Computed values

r²SCAN run on Zn4InPbSi2As8 (Amm2), +2% [010] uniaxial strain, lateral dimensions fixed finished: N(E) within ~0.4 eV of EF = 0.305 states/eV per atom, energy relative to the unstrained structure = 2.953 meV atom⁻¹, σ_uniaxial (tensile > 0) = 2.121 GPa